First-principles data

compound	space group	method	remark	B0 [GPa]
hexagonal CoWN2	P6_3mc	DFT (PBEsol)	not the ground state	260
ZrTiHfS6	Cm	MACE-MPA-0+D3(BJ) (machine-learned potential)	-	45
orthorhombic TiRu2IrAl2	Cmmm	DFT (PBEsol)	-	235
triclinic Hf2Te2Se5S3	P1	rVV10	-	34
Sc4AsP2Te	Cmmm	DFT (PBEsol)	-	93
trigonal Ba3STe2	P-3m1	PET-OMat-S (machine-learned potential)	-	31
hexagonal ZrCu2Sn	P6_3/mmc	DFT (PBEsol)	-	132
rhombohedral ordered ZnSe0.6Te0.4	R3m	PET-OMAD-S (machine-learned potential)	-	56
tetragonal Al2S2Te	I4_1md	DFT (PBEsol)	-	28
monoclinic Mg3Zn3HfO8	C2/m	SevenNet-l3i5 (machine-learned potential)	-	133
trigonal NaLiBe2As2	P-3m1	DFT (PBEsol)	-	48
monoclinic Pd3Pt5B4	Cm	DFT (PBEsol)	-	231
ZrCoZn	Imma	PET-OMat-S (machine-learned potential)	-	126
orthorhombic LaYRu2Co2B4	C222	SevenNet-l3i5 (machine-learned potential)	-	124
tetragonal Rh5Ni	P4/mmm	hybrid DFT (HSE06)	-	278
Cu2ZnSnSe3Te	Cm	PET-MAD-S 1.6 (machine-learned potential)	-	57
Ag2SnSTe2	Cmc21	optPBE-vdW	-	37
Zn2SnTe3Se	Cm	PET-MAD-S 1.6 (machine-learned potential)	-	36
monoclinic Ba4Tl3InP4	Cm	DFT (PBEsol)	-	39
WPt	P-1	PET-OMat-S (machine-learned potential)	-	273
Na3LiSe2	P-4m2	SevenNet-l3i5+D3(BJ) (machine-learned potential)	-	28
tetragonal AcAgOTe	P4/nmm	DFT (PBEsol)	-	66
tetragonal BaMgGaSn2	I-4m2	DFT (PBEsol)	-	41
orthorhombic ScTaB2	Amm2	DFT (PBEsol)	-	200
monoclinic LaY3Se8	Cm	DFT (PBEsol)	-	62
trigonal Hf2ZrTiN4	P3m1	DFT (PBEsol)	-	274
CdPb3Sn2S6	Pm	DFT (PBEsol)	-	53
InBSb2	R3m	SevenNet-l3i5 (machine-learned potential)	-	46
tetragonal Hf2IrAg	P4/mmm	DFT (PBEsol)	-	178
tetragonal ordered Mg0.25Cd0.75Te	I-42m	DFT (r2SCAN)	-	40
tetragonal Al3BN2P2	P-4m2	DFT (PBEsol)	-	152
tetragonal MoZn2Ga	P4/mmm	vdW-DF2	-	100